First-principles data

With r²SCAN+U, we obtain for rhombohedral iron(III) fluoride a Li intercalation capacity of 115 mAh/g and an average Li intercalation voltage of 3.30 V.
With r2SCAN, we obtain for ordered In₀.₅Al₀.₅Sb (space group P4̄m2) a density of 4.98 g/cm^3, a formation energy with respect to competing phases of 9 meV/atom and a cohesive energy of 3.02 eV per atom.
Calculations on Mn₂KPS (space group I4mm) with r2SCAN yield a largest atomic magnetic moment of 3.82 Bohr magnetons, a volume magnetization μ_0M of 0.00 T and a ferromagnetic stabilization energy relative to the lowest competing magnetic order of -541.5 meV per magnetic atom.
With GW (G₀W₀@r²SCAN), we obtain for spinel CdDy₂S₄ (remark: 4f levels left out) a theoretical bandgap of 2.6 eV. When it is measured, the band gap is 2.5 eV (spinel, another study gives 1.20 eV).
With r2SCAN, we obtain for delafossite ScAgO₂ a cell volume per atom of 14 Å3/atom.
With PBE, we obtain for B20 GaPd a shear modulus G of 50.9 GPa and a modulus of elasticity of 135 GPa.
With r²SCAN+rVV10, we obtain for AuAgS (space group C2/m) a formation energy per atom of -0.1 eV per atom.
Calculations on Rb₂SiBrF₅ (space group Pnma) with r²SCAN+rVV10 yield a density of 3.69 g/cm^3, a formation energy with respect to competing phases of 35 meV/atom and a cohesive energy of 4.46 eV per atom.
With r2SCAN, we obtain for SrMgBi (space group I4/mmm) (no spin) a density of 5.67 g/cm^3, a cohesive energy of 2.67 eV per atom and a N(E_F) of 0.20 per eV per atom.
With HSE06, we obtain for BiCuGa2Te2 (space group I-4m2) a density of 6.34 g/cm^3.
With r2SCAN, we obtain for BaPbTi2O6 (space group I4mm) a shear modulus G of 56 GPa and a modulus of elasticity of 140 GPa.
Calculations on LiFeS2 (space group I222) with r2SCAN yield a density of 2.46 g/cm^3, a formation energy with respect to competing phases of 55 meV/atom and a cohesive energy of 3.93 eV per atom.